PBEsol ΔSCF on r2SCAN+rVV10 geometries run on amorphous SiO2 with 4.1 OH groups/nm², C atom (in C12H28HfO4; bonded to 3 H and C; one of 8 alike) of reacted Hf(OiPr)4 (split into C9H21HfO3 (on O) and C3H7O (on Si)), coverage 0.34 per nm² (remark: not checked against measurements; one small patch, and a learned potential made the glass; the surface is metastable, as it has a lower form; other products may be lower) finished: core-level C 1s binding-energy shift (relative to C bonded to 3 H and C in gaseous Hf(OiPr)4) = -0.14 eV
r2SCAN+rVV10//rev-vdW-DF2 run on reaction 6 AlH3(N(CH3)3)(g) + RuO4(g) → RuAl6(s) + 6 N(CH3)3(g) + 5 H2(g) + 4 H2O(g) (remark: this method missed its lab check, putting depositions too far uphill) finished: electronic reaction energy = -9.37 eV, reaction free energy with each gas at 1 bar (200 °C) = -13.80 eV, reaction free energy with each gas at 1 bar (300 °C) = -14.80 eV, reaction free energy with each gas at 1 bar (400 °C) = -15.80 eV